HSE06 + spin-orbit coupling predicts that electrons in Mg7SiN6 (space group Ibam) has a Seebeck coefficient (1e+18 cm⁻³ doping, 600 K) of -421 uV/K, a Seebeck coefficient (1e+19 cm⁻³ doping, 600 K) of -230 uV/K and a Seebeck coefficient (1e+20 cm⁻³ doping, 600 K) of -80 uV/K.
HSE06 + spin-orbit coupling predicts that electrons in SrPtGeO5 (space group C2/c) has a Seebeck coefficient (1e+18 cm⁻³ doping, 600 K) of -585 uV/K, a Seebeck coefficient (1e+19 cm⁻³ doping, 600 K) of -388 uV/K, a Seebeck coefficient (1e+20 cm⁻³ doping, 600 K) of -199 uV/K and a Seebeck coefficient (1e+21 cm⁻³ doping, 600 K) of -68 uV/K.
r²SCAN gives monoclinic Ta₃O₆N (space group Cm) a theoretical minimum vertical band gap in the presence of SOC of 2.85 eV.
r²SCAN gives triclinic ordered Hf₀.₈₇₅Ti₀.₁₂₅O₂ (space group P1) a highest longitudinal piezoelectric constant e of 3.34 C/m², a piezoelectric coefficient d_33 maximized over crystal orientation of 21.6 pC/N, a maximum shear piezoelectric coefficient d of 30.1 pC/N, a magnitude of the hydrostatic piezoelectric coefficient d_h of 24.2 pC/N, an effective g_33 along the optimum direction of 73.2 mV m/N and a largest electromechanical coupling k_t² of 19.7 %.